compound & system & theory & remark & ω$_{max}$(Γ) [cm^-1] \\
\hline
alpha-UH2O4 & +1% biaxial strain in the (100) plane & r²SCAN & without LO-TO splitting & 3552 \\